Calculated properties

Cd3Zn3S4Se2 [Cm, monoclinic] was studied in DFT-r2SCAN, where its average volume per atom equals 23.3 A^3/atom.
Within DFT-PBEsol, Bi substituting for Sn (5-fold site) in ZrSnS2Se2 [Cm] (1 in 4) is found to have a ΔE_sub of 0.63 eV.
Within rev-vdW-DF2, the (10-10) facet of Hf5MoN6 [P-62m, hexagonal] (d_slab = 9.2 Å) is found to have a WF of 3.93 eV.
Within TM, bismuth incorporated on the iridium sublattice in RhIr2Te6 [C2/m, monoclinic] (site fraction 1/12) is found to have a density of states N(E) averaged over approximately EF ± 0.4 eV of 0.348 states/eV per atom.
Within DFT (LDA), the (001) facet of Pt2GaSi [P21/m, monoclinic] (d_slab = 6.2 Å) is found to have a WF of 4.20 eV.
Within DFT-PBEsol, the (010) surface of BaAgBiSe3 [P21/m] (6.4 Å film) is found to have an EA of 3.56 eV.
Ga4Al2P4SbAs [Cmmm, orthorhombic] was studied in TPSS (remark: doubtful: it includes the strain energy of another functional's geometry), where its formation energy per atom equals -0.03 eV atom⁻¹.
Within DFT-r2SCAN, a neutral copper antisite on the platinum site in PtPd4Cu3 [Pmma, orthorhombic] (32-site supercell, all Δμ = 0 relative to the elemental phases) is found to have a defect formation enthalpy ΔHf of -0.05 eV.
Within DFT-PBEsol, a neutral Bi-on-Cd antisite (next to 6 S) in CdBiS2Cl [C2/m] (30-atom cell) is found to have a calculated maximum gap around the Fermi energy of 1.421 eV and a calculated energy of the lowest unoccupied state relative to the highest occupied state of 0.000 eV.
Within r²SCAN+SOC, a neutral zinc antisite on the cadmium site (site 1 of 2) in Cd3ZnS4 [Amm2, orthorhombic] (32-site supercell, all Δμ = 0 relative to the elemental phases) (remark: doubtful: it includes the strain energy of another functional's geometry) is found to have a defect formation enthalpy ΔHf of -0.20 eV.
Within DFT-r2SCAN, palladium incorporated on the iridium sublattice (site 2 of 2) in VCrIr6 [P-6m2, hexagonal] (site fraction 1/18) is found to have a ΔE_sub of 0.79 eV.
Ni4Zn [R-3m, rhombohedral] was studied in PBEsol+SOC (remark: doubtful), where its total magnetic moment per atom equals 0.37 μ_B/atom.